Calculated properties

We ran r2SCAN on the beryllium–beryllium complex (Be_Ga–Be_Ga) in beta-Ga2O3 (remark: the host may rearrange around Be_Ga–Be_Ga(+1)) and found that its binding energy (energy cost of separating the pair) for Be_Ga⁰ + Be_Ga⁺ → (Be_Ga–Be_Ga)⁺ is 0.26 eV. We ran HSE06 on the sulfur–nitrogen complex (S_O–N_i) in monoclinic HfO2 [P21/c] (remark: S_O–N_i(+6) may not be converged; S_O–N_i can rearrange into a lower defect; N_i can rearrange into a lower defect; a level of S_O–N_i may be missing) and found that its binding energy (energy cost of separating the pair) for S_O⁴⁺ + N_i²⁺ → (S_O–N_i)⁶⁺ is -0.93 eV.